Formula; Symmetry; Case; Method; Remark; Result
Al vacancy near the pseudomorphic Al₀.₂₅Ga₀.₇₅N/GaN(0001) interface; -; 1.0 Å deep in Al₀.₂₅Ga₀.₇₅N, from interface 2 (N-polar (0001̄) GaN against Al₀.₂₅Ga₀.₇₅N), 4-fold N coordinated; HISS; "one site in one model; the defect moves or rebonds away from this site; a broken-symmetry spin state; the same calculation in HSE06 missed its lab check"; "effective electron correlation energy, U_eff, of the defect in charge state +2 -1.27 eV; effective electron correlation energy, U_eff, of the defect in charge state +1 1.13 eV"
gas-phase ion-pair formation e⁻ + GeH(OMe)3 → GeH(OMe)2⁻ + OCH3⁺ (rearranged) + e⁻; -; -; CCSD(T)//ωB97X-D3(BJ); not checked against measurements; thermodynamic threshold (T = 0 K) 9.07 eV
non-crystalline In–Ga–Zn oxide with [In]:[Ga]:[Zn] = 3:1:1; -; "In atom (neighbours O at 2.07, 2.08, 2.10, 2.13 and 2.23 Å; nearest metal Zn at 3.05 Å; 2.74 Å from the defect) at interstitial H (charge +1; as a hydroxyl; nearest metals In at 2.6 Å, Ga at 2.7 Å, In at 2.7 Å, In at 2.9 Å and In at 3.0 Å)"; HSE06 on r2SCAN geometries; "such values missed their lab check, which had only other elements; a learned potential made the glass"; "QCC C_Q for In-115 -244 MHz; EFG asymmetry parameter η 0.65"
PtAl2; Fm-3m; K migration by the vacancy mechanism, on Al's site, paired with a vacancy of Al; RPBE on r2SCAN geometries; "not checked against measurements; the host rearranges differently round the pair and the lone vacancy"; solute–vacancy binding energy (positive = attractive) 1.43 eV
B/P co-doped amorphous silica (3 B and 2 P per 14 Si, Si₂₈B₆P₄O₇₅ supercell); -; reaction Si-O + HCl → Si-Cl + H-O of one molecule with one Si-O bond, attack on Si bonded to 4 O, cleaving one typical 1.61 Å bond to O that bridges 2 Si at 147°; r2SCAN+rVV10; "this method missed its lab check on reaction energies; the glass is a bond-switching model"; energy change on reaction, starting from the free gas and the gas-free glass (negative when favoured) 1.17 eV
ZnO (P63mc) with V on 1.39% of the Zn sites (5.9×10²⁰ cm⁻³); -; periodic array of neutral dopants, at the undoped r2SCAN lattice, no spin-orbit coupling; LAK on r2SCAN geometries; not checked against measurements; ε_F − ε_c for the undoped host with a jellium background at matched electron concentration 0.836 eV
clean Ta-terminated θ-TaN(0001); -; ordered monolayer of the thiol C10H5F17S (R-SH → RS* + ½ H2, R = 1H,1H,2H,2H-perfluorodecyl), molecules packed at 2.69 per nm², 1 to a cell; rev-vdW-DF2; "not checked against measurements; the uncoated surface has a lower, rebuilt form"; "average reaction energy per adsorbate (uncoated surface and gas as reference, negative = favourable) -3.61 eV; area-normalized reaction energy with respect to the uncoated substrate and the vapor (negative values favorable) -9.7 eV/nm²"
aqueous cleavage of the Ge-Ge bond of GeH3-GeH3 (a cluster model of germanium) by OH⁻ with N(CH3)4⁺; -; 3 extra explicit H2O, [preassociated etchant] = 1 M, direct route, no adduct; ωB97M-V/C-PCM//B3LYP-D4; this method missed its lab check; "free energy of the pre-reaction complex with respect to the isolated reactants at 25 °C 38.2 kJ mol⁻¹; Gibbs free energy of TS1 (Ge–O formation, Ge–Ge cleavage and H transfer) relative to the separated reactants at 25 °C 72.9 kJ mol⁻¹; relative Gibbs energy ΔG of the intermediate (bond cleaved, incoming group bound to the central atom, 25 °C, separated reactants as zero) 60.8 kJ mol⁻¹; G(product complex) − G(separated reactants) at 25 °C 32.8 kJ mol⁻¹"
bare monoclinic ZrO₂(1̄11) substrate; -; ordered monolayer of the carboxylic acid C7HF5O2 (R-COOH → RCOO* + H*, R = pentafluorophenyl, H* on a surface anion); optB88-vdW on rev-vdW-DF2 geometries; "not checked against measurements; a small difference, which magnifies errors"; ΔE_rxn per additional molecule for a coverage change from 2.25 to 3.38 nm⁻² (exothermic if negative) -2.8 eV
niobium disilicide; P6₂22; vacancy-mediated migration of Pd, on the Nb sublattice, in a pair with one Nb vacancy; optB86b-vdW on r2SCAN geometries; not checked against measurements; solute–vacancy binding energy (positive = attractive) 0.23 eV
amorphous GaZnO_x (Ga/Zn = 1/1); -; O atom (bonded to 1 Ga and 2 Zn at 1.80 to 1.93 Å), quenched structure 5, no defects; HSE06 on r2SCAN geometries; "such values missed their lab check; a learned potential made the glass"; C_Q(¹⁷O) 5.69 MHz
an N dangling bond (backed by two Al and one Ga) with S in place of the N near the interface of SiO2 on the polar faces of Al0.25Ga0.75N; -; 1.0 Å into the Al0.25Ga0.75N from interface 2, the N face, (000-1), of Al0.25Ga0.75N against SiO2; DFT (r2SCAN); "one site in one model; not checked against measurements"; passivation reaction energy (negative if exothermic) exchanging atoms with orthorhombic S8 and N2 molecules (Fermi level at mid-gap of Al0.25Ga0.75N) -0.79 eV
BiSbTe3; P2/m; Mn on Bi's site, an ordered alloy; hybrid DFT (HSE06); "a further charge may be stable; this method missed its lab check"; "maximum stable charge state 0.00 e; lower limit of the stable charge states -1 e"
α-germanium; -; Bi–H complex (Bi_Ge–Hᵢ), at the measured lattice, charge 0, atom: Ge with 1 H at 1.59 Å, 3 Ge at 2.42 Å and 1 Bi at 3.02 Å, 1.6 Å from the defect; PBEsol ΔSCF on r2SCAN geometries; "such values missed their lab check; one k-point can split like atoms by about 0.3 eV"; change in germanium 2p binding energy from its perfect-crystal value -0.18 eV
bare (11̄02)-oriented α-Al₂O₃ substrate; -; ordered monolayer of the amine C10H6F17N (R-NH2 → RNH2*, R = 1H,1H,2H,2H-perfluorodecyl); BEEF-vdW on rev-vdW-DF2 geometries; "not checked against measurements; a small difference, which magnifies errors"; "ΔE_rxn per additional molecule for a coverage change from 2.05 to 2.74 nm⁻² (exothermic if negative) -2.3 eV; ΔE_rxn per additional molecule for a coverage change from 2.74 to 3.08 nm⁻² (exothermic if negative) -2.3 eV"
amorphous GaZnO_x (Ga/Zn = 1/5); -; "Zn atom (bonded to 4 O and 1 H; to 4 O without the defect; 1.95 Å from the defect) at an O vacancy with one H 2.6 Å away (charge -1; as H on metal; the missing O was bonded to 1 Ga and 2 Zn; the metals nearest to the vacant site are Zn at 1.4 Å, Zn at 1.5 Å, Zn at 1.8 Å, Ga at 2.5 Å and Zn at 2.9 Å)"; DFT (r2SCAN); "such values missed their lab check; a learned potential made the glass; it may ionize in a larger cell; metals trap two of the electrons, and in HSE06 such forms are almost never as stable as charge +1"; "nuclear quadrupole coupling constant C_Q of ⁶⁷Zn 15.8 MHz; EFG asymmetry parameter η 0.51"
Si dangling bond with three Si back-bonds in the presence of added NH₂, near the Si₂N₂O/Si(001) interface; -; 1.0 Å on the silicon side of interface no. 2; HISS; "one site in one model; shallow levels aren't counted; a lower structure may be missing; the passivant also bonds to other atoms; its depth differs with its charge"; q for all E_F within the Si band gap 0.00 e
additional H atom in a-W₆₄B₂₀N₁₆; -; mean of the supercells, without zero-point correction; PBEsol on rescaled r2SCAN geometries; "not checked against measurements; a learned potential made the glass"; energy of solution per solute atom at the most favorable site with respect to gas-phase H₂ -0.22 eV
the reaction HCHO* → HCO* + H* on Mo(110) precovered with 1.7 PhEt per nm²; -; 1.75 nm² cell, PhEt: ethylbenzene; harmonic transition-state theory on rev-vdW-DF2; "this method missed its lab check on clean surfaces' barriers; the search may have missed a lower arrangement of the layer"; "lg(k_fwd/s⁻¹) at 200 °C 10.1; lg(k_fwd/s⁻¹) at 300 °C 10.7; lg(k_fwd/s⁻¹) at 400 °C 11.1; log10 of the reverse rate coefficient in s⁻¹ per surface site at 300 °C, for unit coverages of the reacting species 5.3"
HfO₂/SiO₂ gate stack on Si₀.₇₅Ge₀.₂₅(001) biaxially strained to Si; -; "O atom (bonded to 2 Si at 1.65 to 1.66 Å with an angle of 160°; 2.7 Å from the defect's centre; 2.4 Å into the amorphous SiO2 from the Si0.75Ge0.25/SiO2 interface at the channel's upper face) at a Si dangling bond (backed by one Ge, one O and one Si) with added OH (charge 0; 0.2 Å into the amorphous SiO2 from the Si0.75Ge0.25/SiO2 interface at the channel's upper face) in a stack"; r2SCAN ΔSCF on HSE06 geometries; "atoms' shifts narrowly missed their lab check; one small model of the interface; the alloy is an ordered stand-in"; ΔE_B(O 1s) relative to the average inside the defect-free amorphous SiO₂ on the upper channel surface 0.33 eV
Al₂Sc; Fd3̄m; freestanding (110) thin film (t = 0.36 nm), thickness 3 atomic layers, two Al-terminated surfaces, T = 300 K, I ∥ [11̄0]; RPBE on rescaled r2SCAN geometries; not checked against measurements; "ballistic conductance normalised to width 3.53 G₀/nm; G_ballistic/A 0.758 ×10¹⁵ S/m²; ballistic conductance per unit area relative to bulk 1.42; CRTA conductivity divided by the bulk value at identical τ 1.36; ratio of majority-spin to total ballistic conductance 53 %"
ordered Hf₀.₅Zr₀.₅O₂; Cmmm; substitutional Fe on the Hf site; DD-RSH-CAM; this charge state isn't settled; "nearest-neighbor Fe-O distance (charge state -4) 2.15 Å; off-center displacement of Fe (charge state -4) 0.03 Å"
bixbyite-phase Y₂O₃(111) after hydroxylation, with 3.1 OH/nm² in bridging positions; -; "O atom (in C2H3O2; bonded to C, and to Y of the surface) of reacted acetic acid (split into C2H3O2 (on Y) and H (on O)), areal coverage of 0.52 per square nanometer"; r2SCAN ΔSCF on r2SCAN+rVV10 geometries; "its lab check passed, but had no case like this; other products may be lower"; "O 1s BE (vs. E_vac of the adsorbate-free surface, one-point calibration to experiment) 536.05 eV; O 1s binding energy shift relative to the substrate peak 3.16 eV; O 1s XPS shift due to initial-state effects, measured from the substrate's own peak 1.85 eV; relaxation contribution to the O 1s chemical shift with respect to the substrate peak 1.31 eV"
parallel bilayer of CdI2 midway between AbC AbC and AbC BcA stacking; -; registry given bottom first, anions in caps; r2SCAN+rVV10; not checked against measurements; "total energy relative to the AbC AbC-stacked bilayer 16.29 meV per unit cell; vertical separation between the closest atomic planes of neighboring layers 3.638 Å"
dissociative step C₂H₂* → 2 CH* on the Si-terminated Mo₃Si(110) slab precovered to 17.7 Si nm⁻²; -; surface cell area 1.35 nm²; r2SCAN+rVV10//rev-vdW-DF2; "not checked against measurements; the surface itself rearranges; an adsorbed state may be short-lived; the search may have missed a lower arrangement of the layer"; reaction energy relative to isolated adsorbed species, without coadsorbate interactions -0.43 eV
a regular Si-Si bond near the interface of SiO2 on Si(001) (model 2); -; 1.9 Å into the Si from interface 1, total charge +1, reaction: Si-H-Si → Si-Si + H on a nearby anion; HISS + transition-state theory with a kT/h prefactor; "one path at one site in one model; the products have a lower arrangement; not checked against measurements"; "base-10 logarithm of the reverse rate constant (s⁻¹) including zero-point energy at 125 °C 4.6; base-10 logarithm of the reverse rate constant (s⁻¹) including zero-point energy at 400 °C 8.2"
Ge vacancy near the SiO₂/Ge(001) interface; -; 0.8 Å into the Ge from interface 1, at a site bonded to 2 Ge + 2 O; hybrid DFT (HSE06); one site in one model; "total spin magnetisation in charge state +1 1 Bohr magnetons; closest O···Ge approach across the vacancy at charge state +1 1.85 Å; largest Hirshfeld-projected spin on any one atom, an Ge atom, charge state +1 0.41 Bohr magnetons"
gas-phase reaction TiF₄ + PH₃ → Ti(PH₂)F₃ + HF; -; -; ωB97M-V//ωB97X-D3(BJ); this method missed its lab check on transition metals' reaction enthalpies; "enthalpy of reaction at 298 K 149.1 kJ mol⁻¹; Gibbs free energy of reaction at 100 °C and 1 bar 141.5 kJ mol⁻¹; Gibbs free energy of reaction at 200 °C and 1 bar 139.4 kJ mol⁻¹; Gibbs free energy of reaction at 300 °C and 1 bar 137.0 kJ mol⁻¹; Gibbs free energy of reaction at 400 °C and 1 bar 134.5 kJ mol⁻¹"
F diffusion along the Σ11 (332)[1-10] symmetric tilt grain boundary in bcc W; -; -; DFT (r2SCAN); this method missed its lab check; "diffusion activation energy along [11̄0], including any defect formation 2.48 eV; diffusion activation energy along [113̄], including any defect formation 1.06 eV; activation energy in the easiest direction minus the bulk value 0.11 eV; activation energy in the easiest direction minus the bulk value, plus the segregation energy -2.98 eV"
amorphous GaZnO_x (Ga/Zn = 5/1); -; "Zn atom (bonded to 4 O; to 5 O without the defect; 2.11 Å from the defect) at an O vacancy (charge +2; the missing O was bonded to 2 Ga and 1 Zn; nearest metals Zn at 2.1 Å, Ga at 2.4 Å, Ga at 2.6 Å, Ga at 2.9 Å and Ga at 3.2 Å)"; HSE06 on r2SCAN geometries; "such values missed their lab check; a learned potential made the glass"; nuclear quadrupole coupling constant C_Q of ⁶⁷Zn 25.4 MHz
wurtzite aluminum nitride; -; Hf–Ti complex (Hf_Al–Ti_Al), charge +1, spin 1/2, about Cs symmetry, nucleus: Ti with 4 N at 1.94 to 2.08 Å, part of the defect and with the most spin; PBEsol on HSE06 geometries; "transition-metal guests' couplings missed their lab check; much of the isotropic part may be the PAW potential's error; the orbital term is left out, and may be large"; ⁴⁷Ti isotropic hyperfine coupling constant 24.6 MHz
hydroxylated α-cristobalite SiO₂(101) with 4.9 single silanols per nm²; -; "reaction O-AlMe2* + O3 → O-AlMe(OOOMe)* (oxidant's insertion; following O-H* + AlMe3 → O-AlMe2* + CH4; the grafted Al is bonded to one O and one OH of the surface), 1.63 nm² surface cell"; HSE06-D3(BJ)//r2SCAN+rVV10; "not checked against measurements; the surface has already gained unpaired spins"; E_ads of the unreacted molecule (negative = bound) -0.62 eV